| Formula | Symmetry | Functional | Atomic volume [Å^3/atom] |
|---|---|---|---|
| Rb3Y2ScSe3S3 | Cm | r2SCAN | 28.0 |